Computed values

r²SCAN+rVV10 gives a shorted capacitor of polar (Pca21) Hf0.5Zr0.5O2 (001) between N-ended TiN(111) electrodes (8 cation planes thick, ordered alloy, rock-salt TiN strained to fit the film, abrupt single-domain model, polarization counted from cubic fluorite, with 1 O removed for each outermost cation at its top interface, polarized toward the top interface) (remark: not checked against measurements; an electrode reconstructed; an electrode reconstructed in the reference capacitor; includes any change in the interface's reconstruction) an energy relative to the stoichiometric interface (O2 reference at 0 K, uncorrected) of 3.03 eV per O removed.